Simulation summary

[DD-PBE0 on HSE06 geometries] wurtzite GaN in No. 186, substitutional Pt on the Ga site, charge -1, spin 1, about C3v symmetry, nucleus: Ga with 4 N at 1.93 to 1.95 Å, 6.38 Å from the atom with the most spin, mean of 6 alike (remark: the isotropic part lacks core polarization): isotropic ⁶⁹Ga hyperfine coupling a = 3.27 MHz, axial ⁶⁹Ga hyperfine coupling b (A∥ = a + 2b) = 0.27 MHz
[r2SCAN on HSE06 geometries] monoclinic Ga2O3, C–Si defect pair (C_O–Si_Ga), charge 0, spin 1/2, on the Ga site with 4 O at a mean 1.84 Å and the O site with 3 Ga at a mean 1.87 Å, about C1 symmetry, nucleus: Ga with 1 C at 1.94 Å and 5 O at 1.98 to 2.20 Å, 1.94 Å from the atom with the most spin (remark: the isotropic part lacks core polarization; in a test radical the isotropic part was over 25% off the all-electron value): isotropic ⁶⁹Ga hyperfine coupling a = -213 MHz, axial ⁶⁹Ga hyperfine coupling b (A∥ = a + 2b) = 5.01 MHz